crystal & case & method & remark & largest change in C–H bond distance upon adsorption [Å] \\
\hline
CoCp2 adsorbed on bare C54-TiSi2(001) & coverage 0.64 per nm², intact & r²SCAN+rVV10 & partly dissociated, with a bond stretched by over 18%; the thin slab distorts; the surface is metastable, as it has a lower form & 0.036 \\